| formula | space group | case | functional | result |
|---|---|---|---|---|
| KPrCd₂S₄ | P3̄m1 | carriers: electrons | PBEsol, with HSE06's band energies | acoustic-mode share of the resistance to electron transport, to the nearest 5 percent 0.00 %; conduction-band density-of-states mass from the HSE06 band structure 0.24 m0 |
| InGa₃N₄ | P6₃mc | - | PBEsol, with HSE06's band energies | acoustic-mode share of the resistance to electron transport, to the nearest 5 percent 15 %; momentum relaxation time τ_m of electrons 190 fs; electron mobility along the highest-mobility axis (full matrix elements) 1900 cm²/(V s); thermopower magnitude at an electron density of 10¹⁸ cm⁻³ from the same model 230 uV/K; conduction-band density-of-states mass from the HSE06 band structure 0.17 m0; μ_n in the basal plane of a hexagonal, trigonal or tetragonal structure 1900 cm²/(V s) |
| MoSe2 | P-6m2 | carriers: electrons | PBEsol, with HSE06's band energies | acoustic-mode share of the resistance to electron transport, to the nearest 5 percent 15 %; conduction-band density-of-states mass from the HSE06 band structure 1.51 m0 |
| In3GaO6 | R3 | carriers: electrons | PBEsol, with HSE06's band energies | acoustic-mode share of the resistance to electron transport, to the nearest 5 percent 5 %; conduction-band density-of-states mass from the HSE06 band structure 0.22 m0 |